r2SCAN+rVV10 gives As1 Ba3 Ge1 in P21/m an EFG tensor eigenvalue Vzz for Ge of -15.5 ×10²¹ V/m², a germanium electric field gradient (EFG) asymmetry parameter of 0.75, an unsigned quadrupole coupling constant (QCC) of Ge of 73.3 MHz, a max. NQR freq. (Ge) of 11.6 MHz, an EFG tensor eigenvalue Vzz for As of 0.81 ×10²¹ V/m² and an arsenic electric field gradient (EFG) asymmetry parameter of 0.87. r2SCAN meta-GGA gives BaLaCo4P4 in P4/mmm an EFG tensor eigenvalue Vzz for Ba of -10.8 ×10²¹ V/m², a barium electric field gradient (EFG) asymmetry parameter of 0.00, an unsigned quadrupole coupling constant (QCC) of Ba of 61.9 MHz, a max. NQR freq. (Ba) of 30.9 MHz, an EFG tensor eigenvalue Vzz for La of -2.67 ×10²¹ V/m² and a lanthanum electric field gradient (EFG) asymmetry parameter of 0.00.